{"compound": "baddeleyite-type HfO2", "system": "Ti_{Hf}–N_{i} pair, net spin 1 μB at charge +2 and 0 μB at charge +1", "method": "DD-r2SCAN", "charge-state transition level (+1/+2) referenced to the VBM [eV]": 2.40, "charge-state transition level (+1/+2) under the CBM [eV]": 4.18}